Simulation summary

We ran DFT-r2SCAN on Y2ScAu2 (P4/mbm) and found that its elastic anisotropy index Aᵁ is 1.5.

We ran r2SCAN+U on MgMn2SnO6 (R3) and found that its rms displacement of Mg along c at 298 K is 0.074 Å, its rms displacement of Mg perpendicular to c at 298 K is 0.073 Å, its rms displacement of Mn along c at 298 K is 0.067 Å, its rms displacement of Mn perpendicular to c at 298 K is 0.063 Å, its rms displacement of Sn along c at 298 K is 0.062 Å and its rms displacement of Sn perpendicular to c at 298 K is 0.056 Å.

We ran DFT-r2SCAN on NaVO2F2 (P2_1) and found that its Na root mean square displacement (1D RMSD) at 0 K is 0.066 Å, its V root mean square displacement (1D RMSD) at 0 K is 0.041 Å, its O root mean square displacement (1D RMSD) at 0 K is 0.066 Å and its F root mean square displacement (1D RMSD) at 0 K is 0.065 Å.

We ran DFT-r2SCAN on Ba2RuIr3O12 (Cm) and found that its density of states at the Fermi energy including spin-orbit interaction is 0.30 per eV per atom.